Calculated properties

* trigonal Na2MgSbBr in P-3m1: optB86b-vdW ρ 3.19 g/cm3, E_hull (compound itself excluded from the hull) 84 meV atom⁻¹
* monoclinic Gd4GaTe3 in P2/c: r²SCAN ρ 7.55 g/cm3, E_hull (compound itself excluded from the hull) 4 meV atom⁻¹, atomisation energy per atom 4.60 eV atom⁻¹, density of states at the Fermi energy 0.34 per eV per atom
* Ba2TiO4 in I4/mmm: r2SCAN+rVV10 ρ 6.06 g/cm3, E_hull (compound itself excluded from the hull) -10 meV atom⁻¹, atomisation energy per atom 6.30 eV atom⁻¹; vs observed: Ba2TiO4 (P21/c): density = 5.3 g/cm³ (pycnometric)
* Rb2Sc12Ge3S12 in C2/m: r²SCAN ρ 3.46 g/cm3, E_hull (compound itself excluded from the hull) 3 meV atom⁻¹, atomisation energy per atom 5.22 eV atom⁻¹, density of states at the Fermi energy 0.14 per eV per atom
* ThCu2As2 in P-3m1: r2SCAN+rVV10 ρ 8.64 g/cm3, E_hull (compound itself excluded from the hull) 29 meV atom⁻¹, atomisation energy per atom 4.88 eV atom⁻¹
* orthorhombic Ra2PdHO2 in Immm: r2SCAN+rVV10 ρ 8.99 g/cm3, E_hull (compound itself excluded from the hull) 84 meV atom⁻¹, atomisation energy per atom 4.35 eV atom⁻¹, density of states at the Fermi energy 0.07 per eV per atom
* orthorhombic Ba3Y2O6 in Cmce: PBEsol ρ 5.68 g/cm3, E_hull (compound itself excluded from the hull) 43 meV atom⁻¹
* trigonal Mg16Cu9Si2 in P312, nonmagnetic calculation: r²SCAN ρ 3.70 g/cm3, atomisation energy per atom 2.76 eV atom⁻¹, density of states at the Fermi energy 0.261 per eV per atom